formula & space group & functional & bulk modulus K [GPa] \\
\hline
Ti3Ga3Al2 & Pmmm & r2SCAN meta-GGA & 118 \\
FeCo2Ga3 & P4/mmm & DFT (PBEsol) & 202 \\
Ti3Mn2Pd & P4/mmm & MACE-MPA-0 (machine-learned potential) & 157 \\
Nb5IrGa2 & I4/mmm & r2SCAN meta-GGA & 190 \\
LaTaP2 & R-3m & r2SCAN meta-GGA & 124 \\
DyOF & R-3m & MACE-MPA-0 (machine-learned potential) & 147 \\
Al3S2 & R-3m & DFT-LDA & 77 \\
ordered K0.5Na2.5As & Immm & MACE-MPA-0 (machine-learned potential) & 18 \\